Calculated properties

## ScZrN<sub>2</sub>(10-14) surface [#166]
PET-MAD, on structures that it relaxed and DFT didn't results
remark: on (10−14), O next to Zr, H to N
MLIP energy of adjacent coadsorbed H<sub>2</sub>O fragments (MLIP-relaxed structures): -0.98 eV